PBEsol, fully quasi-harmonic gives HfTiC2 (R-3m) a mean linear thermal expansion at 300 K in the full quasi-harmonic approximation by PBEsol of 6.0 10⁻⁶/K.
DFT-PBEsol predicts that ScRu2Al (Fm-3m) has a mean linear thermal expansion at 300 K in the full quasi-harmonic approximation by PBEsol of 9.7 10⁻⁶/K, a share of the other modes' expansion at 300 K that stiffening modes cancel, by PBEsol of 0.0 % and a mismatch with 8 × 10⁻⁶/K of the mean linear thermal expansion from 300 to 1000 K by PBEsol of 2.1 10⁻⁶/K.
DFT-PBEsol gives SrLaNi4P4 (Cmmm) a mean linear thermal expansion at 300 K in the full quasi-harmonic approximation by PBEsol of 19.3 10⁻⁶/K, a share of the other modes' expansion at 300 K that stiffening modes cancel, by PBEsol of 0.0 % and a product of the bulk modulus at 0 K and the squared mean linear expansion at 300 K by PBEsol of 29.4 J/(m³ K²).
DFT-PBEsol predicts that TiMo3B4 (Amm2) has a mean linear thermal expansion at 300 K in the full quasi-harmonic approximation by PBEsol of 5.4 10⁻⁶/K and a share of the other modes' expansion at 300 K that stiffening modes cancel, by PBEsol of 0.0 %.